Calculated properties

Calculations on a Zr substitutional on Ta (site 1 of 3) in Ta3Nb2C2N3 (No. 156) (1 of 12 replaced) with LDA (remark: doubtful: it includes the strain energy of another functional's geometry) yield an energy of substitution of 0.31 eV.
Calculations on a Mn substitutional on Fe in Rh2O3(II)-type diiron trioxide (1 of 16 replaced) with r2SCAN+rVV10 (remark: doubtful: it includes the strain energy of another functional's geometry) yield an energy of substitution of -1.14 eV.
Calculations on a Sr substitutional on Pb in NaAuPbTe2 (No. 2) (1 of 6 replaced) with r2SCAN+rVV10 yield an energy of substitution of -3.02 eV.
Calculations on a Sb substitutional on Al in Co2AlSi2 (No. 164) (1 of 6 replaced) with LDA (remark: doubtful: it includes the strain energy of another functional's geometry) yield an energy of substitution of 2.77 eV.
With SevenNet-l3i5 (machine-learned potential), we obtain for a Sn substitutional on In (site 2 of 5) in In5Al2PAs6 (No. 44) (1 of 10 replaced) an energy of substitution of 0.61 eV.
Calculations on a Ge substitutional on In in indium monoantimonide (1 of 16 replaced) with MACE-MPA-0 (machine-learned potential) yield an energy of substitution of 0.84 eV.
With LDA, we obtain for an Ag substitutional on Cu in Cu2Cr3SbS8 (No. 166) (1 of 4 replaced) (remark: doubtful: it includes the strain energy of another functional's geometry) an energy of substitution of 0.58 eV.
Calculations on a Ce substitutional on Ta (3-fold site) in tantalum(III) nitride (No. 189) (1 of 18 replaced) with MACE-MPA-0 (machine-learned potential) yield an energy of substitution of -0.79 eV.
With PBEsol, we obtain for Cd substituting for Zn in Ag2ZnI4 (Pmn21) (1 in 4) an energy of substitution of 0.03 eV.
Calculations on Sb substituting for Te (next to 2 Cd and 2 Zn) in CdZn3Te4 (P-4m2) (1 in 16) with PBEsol yield an energy of substitution of 1.35 eV.
Calculations on Al substituting for In (4-fold site) in In3S4 (I41/amd) (1 in 12) with LDA (remark: doubtful: it includes the strain energy of another functional's geometry) yield an energy of substitution of -1.00 eV.
With SevenNet-0 (machine-learned potential), we obtain for a B substitutional on Si (site 10 of 10) in Sn2Si5 (No. 1) (1 of 20 replaced) an energy of substitution of 0.70 eV.
Calculations on Mo substituting for Si (site 2 of 3) in TaSi3C4 (P3m1) (1 in 12) with PBEsol yield an energy of substitution of 2.27 eV.
Calculations on a Si substitutional on P (site 1 of 4) in Al8P5Sb3 (No. 38) (1 of 20 replaced) with r2SCAN+SOC (remark: doubtful: it includes the strain energy of another functional's geometry) yield an energy of substitution of 2.07 eV.
With rVV10, we obtain for a P substitutional on Se in Mo2SSeTe2 (No. 1) (1 of 6 replaced) an energy of substitution of 0.94 eV.
With LDA, we obtain for an Al substitutional on Zn in AgZnGa (No. 107) (1 of 9 replaced) (remark: doubtful: it includes the strain energy of another functional's geometry) an energy of substitution of 0.04 eV.
With HSE06, we obtain for a Cu substitutional on Ni (next to 8 Al, 4 Ir, 1 Ni and 1 Pt) in IrPtNi2Al4 (No. 8) (1 of 8 replaced) an energy of substitution of 0.73 eV.
Calculations on C substituting for N (site 2 of 4) in InGa3Al2N6 (Pmm2) (1 in 12) with OFR2 yield an energy of substitution of 3.75 eV.
With optB86b-vdW, we obtain for a Bi substitutional on Pd (4-fold site) in Co3Pd2CuSe8 (No. 160) (1 of 4 replaced) (remark: doubtful: it includes the strain energy of another functional's geometry) an energy of substitution of 1.45 eV.
With HSE06, we obtain for an In substitutional on Ge (site 4 of 4) in Sn5Ge7 (No. 115) (1 of 14 replaced) an energy of substitution of 0.46 eV.
Calculations on a Lu substitutional on Hf in hafnium vanadate (No. 205) (1 of 4 replaced) with HSE06 (remark: doubtful: it includes the strain energy of another functional's geometry) yield an energy of substitution of 3.52 eV.
With SCAN+rVV10, we obtain for a S substitutional on Sb (site 4 of 4) in HgGa4Sb4Se (No. 8) (1 of 12 replaced) (remark: doubtful: it includes the strain energy of another functional's geometry) an energy of substitution of 0.14 eV.
Calculations on a P substitutional on N (next to 5 Ti and 1 Zr) in ZrTi4N5 (No. 87) (1 of 15 replaced) with MACE-MPA-0 (machine-learned potential) yield an energy of substitution of 2.06 eV.
With r2SCAN+SOC, we obtain for a Se substitutional on S (3-fold site) in LaCuS2 (No. 14) (1 of 16 replaced) (remark: doubtful: it includes the strain energy of another functional's geometry) an energy of substitution of 0.29 eV.